Calculations on Cmcm HfSi2(010) on P-6m2 WC(10-10) with r2SCAN+rVV10 yield a work of separation of 4.02 J/m², a shortest distance across of 1.86 Å and a contact potential of -1.32 eV.

With r2SCAN+rVV10 with HSE06 band edges, we obtain for an α-Al(111)/rhombohedral RbSmO2(10-14) Schottky contact, lattice match 4 (remark: this method failed a lab check: a barrier's change between two metals on one substrate; 4f levels left out) an electron barrier of 1.35 eV and a hole barrier of 3.54 eV.

With r2SCAN+rVV10, we obtain for fcc Cu(110) with a cubic CoAl(110) overlayer, lattice match 2 a work of separation of 3.37 J/m², a shortest distance across of 2.36 Å and a contact potential of 0.397 eV.

Calculations on a film of BiPb on a-SiO2 with r2SCAN with HSE06 band edges (remark: a learned potential made the glass; doubtful) yield a hole barrier of 5.29 eV.

With r2SCAN with HSE06 band edges, we obtain for a film of Ta3W on a-SiO2 (remark: a learned potential made the glass; doubtful) a hole barrier of 5.09 eV.

With r2SCAN+rVV10, we obtain for bcc Cr(110) with a hexagonal WC(10-10) overlayer a work of separation of 5.73 J/m², a shortest distance across of 1.89 Å and a contact potential of 0.692 eV.

With r2SCAN+rVV10 with HSE06 band edges, we obtain for the tetragonal BaTe2(112)/cubic BaTe(100) interface a valence offset (film less substrate) of 0.736 eV and a conduction offset (film less substrate) of -0.228 eV.

With r2SCAN+rVV10, we obtain for cubic KBr(110) with a cubic BeS(110) overlayer, lattice match 3 a work of separation of 0.504 J/m², a shortest distance across of 2.31 Å and an interface dipole of 1.73 eV.

With r2SCAN+rVV10, we obtain for the ZrO2(001) (baddeleyite structure)–Sb(0001) interface a spacing of 2.33 Å.

With HSE06 + SOC, we obtain for the InGaSb (In fraction 0.375)/In0.1875Al0.3125Ga0.5As0.125Sb0.875 heterojunction on a (001) GaSb substrate an electron barrier from the first layer into the second of 0.261 eV, a hole barrier from the first layer into the second of 0.291 eV, a theoretical first layer's gap of 0.329 eV and a theoretical second layer's gap of 0.881 eV.

Calculations on M-LiTa3O8(110) with a tetragonal NiSi3P4(102) overlayer with r2SCAN+rVV10 yield a work of separation of 0.850 J/m², a shortest distance across of 1.68 Å and an interface dipole of -0.312 eV.

With r2SCAN+rVV10 with HSE06 band edges, we obtain for F-43m GaAs(110) on P42/mnm CoF2(100) a valence offset (film less substrate) of 2.28 eV and a conduction offset (film less substrate) of -1.38 eV.

With r2SCAN+rVV10, we obtain for rhombohedral NaInSe2(01-12) with an α-Li3N(10-10) overlayer a work of separation of 0.459 J/m², a shortest distance across of 2.63 Å and an interface dipole of -1.92 eV.

Calculations on tetragonal Ca2ZnN2(110) with a tetragonal TaTe4(110) overlayer with r2SCAN+rVV10 yield a shortest distance across of 2.25 Å and an interface dipole of 0.691 eV.

Calculations on Im-3m Ta(110) on R-3c Al2O3(01-12), fit 2 with r2SCAN+rVV10 (remark: this method failed a lab check: work of separation) yield a work of separation of 2.02 J/m².

Calculations on TaAlB (space group Cmcm) with r2SCAN yield a work of adhesion to Zn(0001) by r2SCAN of 1.44 J/m², an energy of the interface with Zn(0001) by r2SCAN of 0.62 J/m² and a wetting ratio with Zn(0001) by r2SCAN of 1.845.